Computed values

Formula  Space group  Method  Number of 3p electrons per potassium atom in filled states  DOS-weighted average of E − E_VBM over occupied K 3p states [eV]  Number of 4d electrons per zirconium atom in filled states  Number of 4p electrons per bromine atom in filled states  DOS-weighted average of E − E_VBM over occupied Br 4p states [eV]  Number of 3p electrons per chlorine atom in filled states
ZrK2Br2Cl4  No. 12  r2SCAN+rVV10  6.0  -11.62  2.4  5.5  -0.88  5.5